Simulation summary

| Formula | Symmetry | Theory | Result |
|---|---|---|---|
| Mg3RhIn2 | Cmmm | DFT-r2SCAN | unscreened Drude ħω_p 5.85 eV; smallest principal Drude plasma energy ħω_p 5.43 eV; lowest plasmon frequency 12.80 eV; plasmonic quality factor −ε1/ε2 at 633 nm 1.1; solar absorptivity of the opaque material 24 %; daylight transmission at 10 nm thickness 26 % |
| NH4Te2·NH3 | P1 | r2SCAN+rVV10 | unscreened Drude ħω_p 3.12 eV; smallest principal Drude plasma energy ħω_p 0.42 eV; lowest plasmon frequency 9.30 eV; onset of interband transitions 1.45 eV; solar absorptivity of the opaque material 74 %; daylight transmission at 10 nm thickness 65 % |
| ZrIrGe | Pnma | DFT-r2SCAN | unscreened Drude ħω_p 2.95 eV; smallest principal Drude plasma energy ħω_p 2.59 eV; lowest plasmon frequency 20.87 eV; solar absorptivity of the opaque material 50 %; daylight transmission at 10 nm thickness 23 %; hyperbolic bandwidth 0.00 eV |
| Sc8Ru2Zn | Imm2 | DFT-r2SCAN | unscreened Drude ħω_p 1.84 eV; smallest principal Drude plasma energy ħω_p 1.17 eV; lowest plasmon frequency 12.63 eV; solar absorptivity of the opaque material 47 %; daylight transmission at 10 nm thickness 22 %; hyperbolic bandwidth 0.00 eV |